B2CaPt6 [P6/mmm]; DFT-r2SCAN; volume per atom 16.3 Å³/atom
Pd4Sr5 [C2/m]; DFT-r2SCAN; magnetization M 0.03 μB per atom
AgMg2O6W [P21/c]; DFT-r2SCAN; elastic stiffness constant C44 70.6 GPa; elastic stiffness constant C55 68.9 GPa; elastic stiffness constant C66 68.3 GPa; elastic stiffness constant C15 -10.5 GPa; elastic stiffness constant C25 -12.0 GPa; elastic stiffness constant C35 3.5 GPa
CsCdBr2F [P4/mmm]; r2SCAN+rVV10; convex hull distance ΔE_hull 58 meV per atom; E_coh 3.06 eV atom⁻¹; density 5.08 g/cc
BiCa2O6Rh [P21/c]; DFT-r2SCAN; m_e* 3.30 m_0
As4La5S [Immm]; r2SCAN+rVV10; resistivity × MFP, worst axis 43.1 ×10⁻¹⁶ Ω m²
AgAlSi2O6 [C2/c]; r2SCAN+SOC; energy separation of the spin-split valence bands 0.00 meV; α (VB spin splitting) 0.00 eV Å; spin splitting of the conduction band 0.00 meV; spin-splitting parameter α of the conduction band 0.00 eV Å
AuPtZn2 [P4/mmm]; DFT-r2SCAN; resistivity × MFP, worst axis 11.7 ×10⁻¹⁶ Ω m²